Calculated properties

compound, symmetry, case, functional, remark, result
tetragonal polymorph of ZrO2 (P42/nmc) with 6.25% of its cation sites taken by Mg and 6.25% by Mo, -, "no applied stress, one SQS realization with cell contents Zr28Mg2Mo2O64", DFT (LDA), not checked against measurements, shortest cell edge in the pseudocubic setting 5.025 Å; middle pseudocubic lattice parameter 5.048 Å; maximum pseudocubic lattice parameter 5.123 Å
amorphous In-Ga-O with In:Ga = 1:5, -, "O atom (bonded to 1 In and 2 Ga; 2.68 Å from the defect) at an O vacancy (charge +2; the missing O was bonded to 3 Ga; nearest metals Ga at 2.1 Å, Ga at 2.3 Å, Ga at 2.7 Å, Ga at 2.7 Å and Ga at 3.8 Å)", DFT-r2SCAN, such values missed their lab check; a learned potential made the glass, ¹⁷O QCC (C_Q) 4.57 MHz; quadrupole asymmetry parameter η 0.46
reaction of the OH⁻ anion with AlCl2(H2O)–PH2 (model compound for AlP) that cleaves the Al–P linkage in water, -, "3 more waters included explicitly, 1 mol dm⁻³ etchant, proceeds by hydrolysis", LC-ωPBE-D3(BJ)/SMD//B3LYP-D4, "this method missed its lab check; a lower path may exist; the metal has fewer neighbors than in many solids, so may react far more easily than its film; the metal may hold too few waters; ωB97M-V's barriers on metals are below measured ones", "effective activation Gibbs energy at 25 °C (maximum rise above the lowest preceding minimum, reactants included) 54.9 kJ mol⁻¹; per-bond log10 TST rate (rate in s⁻¹) for 1 M etchant at T = 25 °C 3.2"
β-Si3N4(0001) surface with 6.0 NH2/nm² and 6.0 NH/nm², -, "reaction N-Ta(NH2)2(NMe2)2* + NH3 → N-Ta(NH2)3(NMe2)* + HNMe2 (co-reactant's ligand exchange; following N-H* + Ta(NMe2)5 → N-Ta(NMe2)4* + HNMe2 and then N-Ta(NMe2)4* + NH3 → N-Ta(NH2)(NMe2)3* + HNMe2 and then N-Ta(NH2)(NMe2)3* + NH3 → N-Ta(NH2)2(NMe2)2* + HNMe2; the grafted Ta is bonded to one NH of the surface), 1.50 nm² supercell", rev-vdW-DF2//r2SCAN+rVV10, r2SCAN+rVV10 missed its lab check on barriers, Ea (from the adsorbed state) 0.86 eV; energy of the transition state with respect to the infinitely separated reactants 0.44 eV; backward activation energy from the adsorbed product complex 0.24 eV
"the aqueous cleavage of the Ga-O bond of Ga(OH)2(H2O)-OIn(OH)2(H2O) (a cluster model of an oxide of In, Ga, Zn or Sn, such as IGZO or ITO) by H2O2 (keeping its O-O bond)", -, "3 further explicit waters, etchant at 1 mol/L, a path on which the metal first binds the new group", r2SCAN-D4/SMD//B3LYP-D4, "this method missed its lab check; the metal has fewer neighbors than in many solids, so may react far more easily than its film; the metal may hold too few waters; ωB97M-V's barriers on metals are below measured ones; forms with a further bridge, which can be much lower, were left out", "effective activation Gibbs energy at 25 °C (maximum rise above the lowest preceding minimum, reactants included) 38.8 kJ mol⁻¹; per-bond log10 TST rate (rate in s⁻¹) for 1 M etchant at T = 25 °C 6.0"
Si-terminated ZrSi2(021) slab with As substituted at one Si site 5.3 Å below the surface, -, "c shortest, b longest axis (c < a < b)", RPBE on rescaled rev-vdW-DF2 geometries, the same calculation in rev-vdW-DF2 missed its lab check on pure metals, "substitutional impurity formation energy (μ_As set by gaseous AsH3 minus 3/2 H2, μ_Si by bulk solid Si) -0.45 eV"
α-Al2O3, -, "Au replacing Al, charge 0, spin 1, about C3 symmetry, nucleus: Al with 6 O at 1.82 to 1.99 Å, 3.25 Å from the atom with the most spin, mean of 3 alike", r2SCAN on HSE06 geometries, -, e²qQ/h of ²⁷Al -3.27 MHz; Voronoi spin population of the atom 0.000 electrons
"amorphous mixed oxide of indium, gallium and zinc in the atomic proportions 5:1:3", -, "In atom (bonded to 5 O at 2.07 to 2.25 Å), no defects, quench #6", LAK on r2SCAN geometries, "such values missed their lab check, which had only other elements; a learned potential made the glass", nuclear quadrupole interaction constant C_Q(¹¹⁵In) -119 MHz
bare β-Mo2N(001), -, "ordered monolayer of the carboxylic acid C13H26O2 (R-COOH → RCOO* + ½ H2, R = dodecyl)", rev-vdW-DF2, "not checked against measurements; r2SCAN+rVV10's magnetism here may be an artefact; the uncoated surface has a lower, rebuilt form; a small difference, which magnifies errors", reaction energy per additional molecule as coverage goes from 3.69 to 5.54 nm⁻² (negative if favourable) -3.5 eV
surface reaction MoO2Br2_ads → MoOBr2_ads + O_ads on Mo(321) with 7.2 × 10¹⁴ cm⁻² of preadsorbed CH3, -, surface cell area 1.11 nm², r2SCAN+rVV10//rev-vdW-DF2, "the same calculation in rev-vdW-DF2 missed its lab check on clean surfaces' barriers; the layer rearranges into a higher form than its reference, and a lower one may exist; the barrier may be too high, as the path starts above the reactants' lowest state; the search may have missed a lower arrangement of the layer", barrier height from the adsorbed reactant to the transition state 0.94 eV
periclase (MgO), -, "Pd replacing Mg, charge 0, spin 1, about Oh symmetry, nucleus: Mg with 6 O at 2.10 to 2.11 Å, 2.98 Å from the atom with the most spin, mean of 12 alike", DD-PBE0 on HSE06 geometries, -, ²⁵Mg NQCC 1.37 MHz; Voronoi spin population of the atom -0.003 electrons
substitutional La on the Ta site in amorphous Ta50N32O18, -, "sample mean, one value per site", DFT-r2SCAN, not checked against measurements; a learned potential made the glass; some hops differ from the host atom's; only 2 sites gave a value; sites were chosen for an easy hop of the host's atom, "Eb(solute–V_Ta), neighbouring pair, positive for attraction 1.29 eV; ΔQ relative to Ta self-diffusion (ΔEm − Eb, vacancy mechanism, Eb > 0 for attraction) -2.43 eV"
diffusion of the pair of substitutional Al and a vacancy on Ta sites along the Σ7 (21-30) twin boundary in WC-type TaN, -, -, RPBE, not checked against measurements; not relaxed in its magnetic state, "lowest-direction migration energy relative to bulk 0.23 eV; migration barrier in the easiest direction minus the bulk's, plus the segregation energy -0.85 eV"
"Ge(100)-(2×1) with OH-Ge-Ge-H dimers, all oriented the same way along the row", -, "reaction O-H* + ZnEt2 → O-ZnEt* + C2H6 (first ligand exchange), 1.28 nm² surface cell", r2SCAN+rVV10, -, "ZPE correction to the activation barrier, relative to the adsorbed state -0.10 eV; zero-point energy correction to the transition-state energy relative to the separated reactants -0.09 eV; change in zero-point energy on adsorption, before reaction 0.01 eV; zero-point energy correction to the reaction energy from the separated reactants to the separated products 0.02 eV"
amorphous In-Ga-Zn oxide (In:Ga:Zn = 3:2:1), -, "In atom (with a share of the trapped electrons; neighbours O at 2.11, 2.13, 2.14, 2.16 and 2.46 Å; nearest metal In at 2.96 Å; 2.21 Å from the defect) at an O vacancy with one H 2.0 Å away (charge -1; as H on metal; the missing O was bonded to 3 In and 1 Ga; the metals nearest to the vacant site are Ga at 1.8 Å, In at 1.8 Å, In at 2.2 Å, In at 2.4 Å and Ga at 3.8 Å)", r2SCAN ΔSCF, "not checked against measurements; a learned potential made the glass; it may ionize in a larger cell; metals trap two of the electrons, and in HSE06 such forms are almost never as stable as charge +1; without the cell's charged background, about 0.2 eV higher per unit of positive charge", In 3d XPS binding energy shift vs. the mean over In atoms in the defect-free film -0.40 eV
IrSi, #62, "vacancy-mediated Ta diffusion, substitutional on the Ir site, paired with an Ir vacancy, b < a < c setting", DFT-r2SCAN, -, Bader charge on Ta at the saddle point 1.46 e; μ(Ta) at the transition state 0 μB; relaxation volume at the saddle point 9.0 Å³; closest Ta-Si contact in the saddle-point configuration 2.57 Å; closest Ta-Ir contact in the saddle-point configuration 2.58 Å